Within r²SCAN, CrPt9Cu2 [P4/mmm] (remark: doubtful) is found to have a bulk modulus of 241 GPa.